DFT results

Formula & Space group & Method & Result \\
\hline
RbPbCl$_3$ (rubidium lead trichloride) & Cmcm & hybrid DFT (HSE06) & computed band gap 4.6 eV \\
MnZn2As2 & Pmmn & hybrid DFT (HSE06) & maximum atomic magnetic moment μ$_{max}$ 4.23 Bohr magnetons; μ$_{0M}$ 0.00 T \\